Computed values

At the r2SCAN shifted to the HSE06 gap level, CaLaPuO6 (space group P-31c) shows an ordinary refractive index at 589 nm of 2.29 and an index of refraction for c-polarized light (589 nm) of 2.20. At the r2SCAN shifted to the HSE06 gap level, Ag3SeF (space group R3) shows an ordinary refractive index at 589 nm of 2.87 and an index of refraction for c-polarized light (589 nm) of 2.99. At the r2SCAN shifted to the HSE06 gap level, Br2 Lu2 O5 Sr3 (space group I4/mmm) shows an ordinary refractive index at 589 nm of 1.91 and an index of refraction for c-polarized light (589 nm) of 1.92. According to r2SCAN+rVV10 shifted to the HSE06 gap, Br4 K2 Np1 O2 (space group C2/m) has an index of refraction at 589 nm for light polarized 41° from the c-axis of 1.77, a n (λ = 589 nm, E at 41° to a) of 1.87 and a n (E ∥ b, λ = 589 nm) of 1.92.